First-principles data

| Crystal | Functional | Activation energy from the adsorbed reactant [eV] |
|---|---|---|
| bond scission of adsorbed SiH2 that gives SiH* and H* on molybdenum (111) | RPBE//rev-vdW-DF2 | 0.11 |